DFT results

When an extra Ge atom in amorphous InGaZnO4 (charge +4, mean over cells) is calculated with HSE06 on r2SCAN geometries (remark: not checked against measurements; a learned potential made the glass; a lower path may be missing), the barrier for 10 Å migration out of its deepest site is 4.12 eV.